When the band of the umbrella of CH3 bonded to N (mixed with the antisymmetric deformation of CH3 bonded to N; 7 modes per cell) at the reacting site after the step Hf(NMe2)4 → Hf(NMe2)3* + NMe2* on AlN(10-10) (bare) (cell area 0.9 nm²) is calculated with rev-vdW-DF2 (remark: the product may have lower forms), the intensity-weighted average harmonic wavenumber is 1388 cm^-1.